DFT results

PBEsol+DMFT predicts that Mn2IrNi3Ga2 [P-4m2] has a maximum dynamically screened moment of a d shell in the paramagnetic state of 3.540 μB and a largest instantaneous d-electron local moment of 3.700 μB. PBEsol+DMFT predicts that Ca2MoO4 [Cmce] (at p = 8 GPa) has a maximum dynamically screened moment of a d shell in the paramagnetic state of 0.666 μB, a largest instantaneous d-electron local moment of 1.791 μB and a quasiparticle mass enhancement of 1.735. PBEsol+DMFT predicts that WCrNi [Imma] (biaxially strained by -2% in the (010) plane) has a maximum dynamically screened moment of a d shell in the paramagnetic state of 0.286 μB, a largest instantaneous d-electron local moment of 1.954 μB and a quasiparticle mass enhancement of 1.283. PBEsol+DMFT gives Mo2Co3Pt2Ni [I-4m2] a maximum dynamically screened moment of a d shell in the paramagnetic state of 0.386 μB, a largest instantaneous d-electron local moment of 1.789 μB and a quasiparticle mass enhancement of 1.410. PBEsol+DMFT predicts that MnIr2Al3 [P4/mmm] has a maximum dynamically screened moment of a d shell in the paramagnetic state of 1.683 μB, a largest instantaneous d-electron local moment of 2.394 μB and a quasiparticle mass enhancement of 3.148. PBEsol+DMFT gives WIr3Co2 [C2/m] (-0.75% uniaxial strain parallel to [001]) a maximum dynamically screened moment of a d shell in the paramagnetic state of 0.458 μB, a largest instantaneous d-electron local moment of 1.542 μB and a quasiparticle mass enhancement of 1.448. PBEsol+DMFT predicts that Ti2W2CoAl7 [Imm2] has a maximum dynamically screened moment of a d shell in the paramagnetic state of 0.377 μB, a largest instantaneous d-electron local moment of 1.627 μB and a quasiparticle mass enhancement of 1.191. PBEsol+DMFT gives Mn2B2Ge [Cmmm] a maximum dynamically screened moment of a d shell in the paramagnetic state of 0.771 μB, a largest instantaneous d-electron local moment of 2.004 μB and a quasiparticle mass enhancement of 2.004. PBEsol+DMFT predicts that HfNb3Co8Cu4 [Pm-3m] (on the lattice of HfNb3Co8Al4) has a maximum dynamically screened moment of a d shell in the paramagnetic state of 0.171 μB, a largest instantaneous d-electron local moment of 1.738 μB and a quasiparticle mass enhancement of 1.435. PBEsol+DMFT gives MgPtNiIn [F-43m] (at p = 8 GPa) a maximum dynamically screened moment of a d shell in the paramagnetic state of 0.108 μB, a largest instantaneous d-electron local moment of 0.911 μB and a quasiparticle mass enhancement of 1.243. PBEsol+DMFT gives Sc2Rh4Cu2B [I4/mmm] a maximum dynamically screened moment of a d shell in the paramagnetic state of 0.033 μB, a largest instantaneous d-electron local moment of 1.168 μB and a quasiparticle mass enhancement of 1.080. PBEsol+DMFT predicts that ordered Hf0.5Zr0.5Fe2 [F-43m] (-1% uniaxial strain parallel to [001]) has a maximum dynamically screened moment of a d shell in the paramagnetic state of 0.757 μB, a largest instantaneous d-electron local moment of 1.940 μB and a quasiparticle mass enhancement of 1.901.